Calculated properties

crystal; space group; system; expt.; method; remark; electron band mass [mₑ]
3C-SiC; F-43m, no. 216; (110) in-plane biaxial strain of +2%; unstrained SiC (zincblende, F-43m): electron mass = 0.31 m_e; GGA-PBE; -; 0.30
MgO; Fm-3m; -; -; GGA-PBE; -; 0.34
wurtzite ZnO; -; at 7.5 GPa; ZnO (hexagonal, P63mc) at ambient pressure: electron mass = 0.27 m_e (300 K); GGA-PBEsol; -; 0.14
B3N2P; Imm2, no. 44; -; -; r²SCAN; -; 0.33
antifluorite Rb2Se; -; -; -; r²SCAN; -; 0.33
Ga2AlP3; P3m1, no. 156; -; -; r²SCAN; -; 0.38
frankdicksonite (BaF2); -; uniaxial strain ∥ [110]: -1.5%; -; LDA; -; 0.48
Al2PSb; P-4m2, no. 115; uniaxial strain ∥ [001]: -0.75%; -; LDA; doubtful; 0.21
rock-salt NaF; -; -; -; revPBE; -; 0.59
ZrPtGe; F-43m, no. 216; -; -; GGA-PBEsol; -; 1.10
InAl3P4; P-4m2; on the lattice of InGa3P4; -; rSCAN; -; 0.33
B2AlAs3; I-4m2, no. 119; -; -; rSCAN; -; 0.34